Task: estimate the r²SCAN+rVV10 result for YMgInS4 [P4122].
Answer: ΔEf -1.6 eV/atom

Q: What does r2SCAN give for Ni6NbSi [Pm-3m]?
A: The ΔEf is -0.3 eV/atom.

Task: estimate the PBEsol result for YGe [Pnma].
Answer: ΔEf -1.0 eV/atom

Q: What does r2SCAN give for FeCo3Al2 [P4/mmm]?
A: The ΔEf is -0.4 eV/atom.

Q: What does r2SCAN give for Al2O3 (alumina) [P-31m]?
A: The ΔEf is -3.1 eV/atom.
Measurements on Al2O3 (rhombohedral, R-3c) find a formation enthalpy of -1675.7 kJ/mol (298 K).

Q: What does r2SCAN give for Mn3Ge2O10 [C2/m]?
A: The ΔEf is -1.9 eV/atom.

Q: What does r2SCAN give for Al13ZnNaTe20 [P1]?
A: The ΔEf is -0.6 eV/atom.

Task: estimate the SCAN result for LuPaO4 [C2/m].
Answer: ΔEf -3.9 eV/atom

Q: What does r2SCAN give for ramsdellite titanium dioxide [Pnma]?
A: The ΔEf is -3.3 eV/atom.
Experimentally, TiO2 (phase not stated) has a formation enthalpy of -944 kJ/mol (298 K).

Q: What does r2SCAN give for Ga18Zn3TaTi6 [P4mm]?
A: The ΔEf is -0.4 eV/atom.

Q: What does optB86b-vdW give for CuAu7Se8O24 [P-1]?
A: The ΔEf is -0.5 eV/atom.

Q: What does r2SCAN give for BaCs2F4 [I4/mmm]?
A: The ΔEf is -3.3 eV/atom.